Calculated properties

We ran HSE06+D3(BJ) on a neutral vacancy on the Se sublattice (site 1 of 3) in HfZrSe₃Te (P3̄m1) (36-atom supercell, referenced to the pure elements) (remark: doubtful: it includes the strain energy of another functional's geometry) and found that its defect formation energy is 4.5 eV. When neutral interstitial N in RhPt₂Zn₄ (I4/mmm) (28-atom supercell, referenced to the pure elements) is calculated with r2SCAN-L (remark: doubtful: it includes the strain energy of another functional's geometry), the defect formation energy is 2.4 eV. We ran r2SCAN on a neutral vacancy on the Sb sublattice in inverse Heusler Mn₂CoSb (32-atom supercell, referenced to the pure elements) (remark: doubtful: the run may have ended in a false, metastable or unconverged electronic or spin state) and found that its defect formation energy is -2.6 eV. When a neutral vacancy on the In sublattice (site 4 of 4) in ordered InP₀.₇₅As₀.₂₅ (P3m1) (32-atom supercell, referenced to the pure elements) is calculated with r2SCAN+D3(BJ), the defect formation energy is 4.5 eV. When neutral interstitial C in Co₃Ni₄Al₇ (Pm) (28-atom supercell, referenced to the pure elements) is calculated with r2SCAN+rVV10, the defect formation energy is 3.0 eV. We ran r2SCAN+rVV10 on neutral Fe on the Al site (site 2 of 2) in LaFeAl₂O₆ (R3) (40-atom supercell, referenced to the pure elements) (remark: not the ground state) and found that its defect formation energy is 4.5 eV. When a neutral Nb vacancy in Nb4Pt5Ge5 (P1) (28-atom cell, from the pure elements) is calculated with PBEsol (remark: doubtful: it relaxed to a cell whose proportions differ from the given one's by over 8%), the defect formation energy is 3.5 eV. We ran vdW-DF-C09 on neutral Ti on the Ge site in TiIrCoGe (I4̄m2) (32-atom supercell, referenced to the pure elements) (remark: doubtful: it includes the strain energy of another functional's geometry) and found that its defect formation energy is -0.2 eV. We ran LDA on a neutral vacancy on the Ni sublattice in nickel disilicide (NiSi₂) (I4/mmm) (in-plane strain: -0.75% biaxial, plane: (001), cell size: 24 atoms, μ_Ni at the Ni-rich limit) (remark: doubtful: it includes the strain energy of another functional's geometry) and found that its defect formation energy is 2.6 eV. We ran r2SCAN+SOC on a neutral Ag-on-Al antisite (5-fold site) in BaAgAl3 (I4mm) (25-atom cell, from the pure elements) and found that its defect formation energy is 0.0 eV. We ran PET-OMat-S (machine-learned potential) on neutral Ti on the Mn site in TiMo₂Mn (F4̄3m) (32-atom supercell, referenced to the pure elements) and found that its defect formation energy is 0.3 eV. We ran PET-OMAD-S (machine-learned potential) on a neutral vacancy on the Ca sublattice in CaMgP (I4/mmm) (30-atom supercell, referenced to the pure elements) and found that its defect formation energy is 2.5 eV.